Compound; Case; Theory; Remark; Result
AlMe3 adsorbed on α-cristobalite SiO2(101) with 4.9 single silanols per nm²; associative (non-dissociative) adsorption at 0.61 nm⁻²; r2SCAN+rVV10; -; "E_def(surface) 0.26 eV; molecular deformation energy on adsorption 0.22 eV; E_int between the deformed adsorbate and surface -1.62 eV; nonlocal dispersion component of E_ads -0.25 eV"
SiHCl3/Si(100)-(2×1) with OH and H on opposite ends of each dimer and every OH on the same side of the row; associative (non-dissociative) adsorption at 0.85 nm⁻²; r2SCAN+rVV10; at best metastable, as a reacted form is lower in r2SCAN+rVV10; "E_def(surface) 0.02 eV; molecular deformation energy on adsorption 0.02 eV; E_int between the deformed adsorbate and surface -0.47 eV; nonlocal dispersion component of E_ads -0.26 eV; zero-point vibrational energy difference upon adsorption 0.01 eV; largest harmonic wavenumber of the adsorbed species 2311 cm⁻¹"
Hf(MeCp)2Me(OMe) adsorbed on amorphous HfO2 with 6.7 OH per nm²; associative (non-dissociative) adsorption at 0.42 nm⁻²; r2SCAN+rVV10; one small patch, and a learned potential made the glass; "E_def(surface) 0.08 eV; molecular deformation energy on adsorption 0.12 eV; E_int between the deformed adsorbate and surface -1.71 eV; nonlocal dispersion component of E_ads -0.85 eV"